DFT results

Q: What does r²SCAN+rVV10 give for tetragonal Rb<sub>2</sub>SnO<sub>2</sub>F<sub>2</sub> in I4/mmm?
A: The ΔH<sub>f</sub> is -2.43 eV/atom.

Task: estimate the DFT-r2SCAN result for cubic Mn<sub>4</sub>Rh<sub>3</sub>Te<sub>4</sub> in P-43m.
Answer: net magnetization 1.55 μB/atom

Task: estimate the DFT-PBE result for orthorhombic NaGd<sub>2</sub>ScS<sub>5</sub> in Cmcm.
Answer: density ρ 4.25 g/cm³ and cohesive energy of the solid 4.98 eV/atom

Q: What does rev-vdW-DF2 give for Pb3S2I2 in C2/m?
A: The net magnetization is 0.00 μB/atom.